First-principles data

In2Ag2SSe3 (space group C2, monoclinic)
functional: DFT (r2SCAN)
directionally averaged hole effective mass (harmonic mean): 0.212 mₑ

RhZnTlI6 (space group P312, trigonal)
functional: DFT (r2SCAN)
directionally averaged hole effective mass (harmonic mean): 1.176 mₑ

Ge4SSeTe2 (space group Pm, monoclinic)
functional: HLE17
directionally averaged hole effective mass (harmonic mean): 1.490 mₑ

Zr2BiNaO6 (space group Imm2, orthorhombic)
functional: AM05
directionally averaged hole effective mass (harmonic mean): 1.652 mₑ